Calculations on Rb₃CeAc₂Se₆ (C2/m) with DFT-HSE06 yield a calculated minimum direct band gap of 3.34 eV.
With DFT-r2SCAN, we obtain for Ir5In6 (Immm) an absorptive part of the interband relative permittivity at 3 eV of 11 and an absorptive part of the interband relative permittivity at 5 eV of 7.8.